Simulation summary

B-doped silica glass with B/Si = 4/15 (simulated as Si30B8O72), reaction Si-O + H2 → Si-H + H-O of one molecule with one Si-O bond, at one typical 1.62 Å bond of the attacked SiO4 unit, leaving O shared by 2 Si with a bond angle of 136°, product-state values; r²SCAN+rVV10 (remark: the glass is a bond-switching model); leaving-group distance d(Si–O_lg) at the attacked Si 2.91 Å; distance between the attacked Si and the attacking H of the molecule 1.46 Å; distance between the molecule's attacking and transferred hydrogen atoms 3.36 Å; r(leaving O···transferred H) 0.97 Å